Computed values

crystal  functional  remark  log10 of the upper limit to the high-pressure-limit rate constant (s⁻¹) at 200 °C  log10 of the upper limit to the high-pressure-limit rate constant (s⁻¹) at 300 °C  log10 of the upper limit to the high-pressure-limit rate constant (s⁻¹) at 400 °C
gas-phase reaction Co(CO)2(NO)(PH3) → Co(CO)(NO)(PH3) + CO  a collision-limit estimate on r2SCAN-D4//PBE0-D3(BJ)  not checked against measurements; the functionals disagree widely; the program warned about an electronic state  -3.6  0.2  2.9